Task: estimate the DFT-PBEsol result for monoclinic Al5In3P2N2Sb4 (space group Cm).
Answer: density 4.842 g/cm³, mean distance to the nearest neighbour 2.275 Å, lattice constant a 13.39 Å, lattice constant b 7.507 Å, lattice constant c 9.728 Å and β of the conventional cell 132.2 °

Task: estimate the DFT (LDA) result for tetragonal WO2Cl (space group P4/mmm) (-0.8% biaxial strain in the (001) plane).
Answer: density 6.323 g/cm³ and mean distance to the nearest neighbour 1.991 Å

Task: estimate the DFT-PBEsol result for monoclinic cadmium metaphosphate (space group C2/m).
Answer: density 4.918 g/cm³, mean distance to the nearest neighbour 1.710 Å, lattice constant a 8.560 Å, lattice constant b 3.484 Å, lattice constant c 6.841 Å and β of the conventional cell 116.5 °
When CdP2O6 (orthorhombic, P212121) is measured, the density is 3.88 g/cm³ (X-ray diffraction).

Q: What does DFT-PBEsol give for rhombohedral TaWCN (space group R3m)?
A: The density is 15.24 g/cm³, the mean distance to the nearest neighbour is 2.134 Å, the lattice constant a is 3.115 Å, the lattice constant c is 15.20 Å and the mean distance from the W site to its 6 nearest neighbours is 2.219 Å.

Q: What does DFT-PBE give for rutile-type beryllium fluoride (space group P42/mnm)?
A: The density is 3.262 g/cm³, the mean distance to the nearest neighbour is 1.702 Å, the lattice constant a is 4.342 Å, the lattice constant c is 2.539 Å and the shortest distance from Be to another atom is 1.702 Å.
In experiments on BeF2 (amorphous, vitreous), the density is 2 g/cm³.

Task: estimate the DFT-PBE result for cubic palladium (space group Fm-3m).
Answer: density 11.51 g/cm³, mean distance to the nearest neighbour 2.790 Å, lattice constant a 3.946 Å and mean distance from the Pd site to its 12 nearest neighbours 2.790 Å
In the lab, it shows a density of 12.01 g/cm³ (293 K) and a = 3.89 Å (cubic).

Q: What does DFT-PBE give for rhombohedral ordered Mg0.5Cd0.5S (space group R3m)?
A: The density is 3.412 g/cm³, the mean distance to the nearest neighbour is 2.489 Å, the lattice constant a is 4.108 Å, the lattice constant c is 20.07 Å and the mean distance from the S site to its 4 nearest neighbours is 2.514 Å.

Task: estimate the DFT-PBEsol result for ZrSi3O8 (space group C2) (at 9 GPa).
Answer: density 4.400 g/cm³, mean distance to the nearest neighbour 1.663 Å and mean distance from the Zr site to its 4 nearest neighbours 2.096 Å

Q: What does DFT-PBE give for monoclinic ScCu2AlO4 (space group P2/m)?
A: The density is 4.679 g/cm³, the mean distance to the nearest neighbour is 1.897 Å, the lattice constant a is 5.349 Å, the lattice constant b is 3.065 Å, the lattice constant c is 5.975 Å and the β of the conventional cell is 107.7 °.

Task: estimate the DFT-PBEsol result for tetragonal AgTlSe2 (space group I41/amd).
Answer: density 8.629 g/cm³, mean distance to the nearest neighbour 2.724 Å, lattice constant a 5.650 Å, lattice constant c 11.34 Å and shortest distance from Ag to another atom 2.689 Å

Q: What does DFT-PBEsol give for perovskite Ti3AlN (+3% uniaxial strain along [110])?
A: The density is 4.461 g/cm³, the mean distance to the nearest neighbour is 2.205 Å, the shortest distance from Al to its first shell of neighbours is 2.861 Å, the longest distance from Al to its first shell of neighbours is 2.976 Å and the mean transverse strain is -1.100 %.

Task: estimate the DFT-PBEsol result for trigonal GaAl2N3 (space group P3m1) (P3m1 order with 17% unlike pairs).
Answer: density 4.261 g/cm³, mean distance to the nearest neighbour 1.906 Å, lattice constant a 3.136 Å and lattice constant c 15.17 Å